First-principles data

As measured, Mn3Ge (D0_22, I4/mmm) has a saturation moment per atom of 0.23 μB (298 K, composition Mn3.4Ge). Calculations on Mn3Ge [Pm-3n] with DFT-r2SCAN (remark: the magnetic order is undecided) yield a net magnetic moment of 0.00 μB/atom.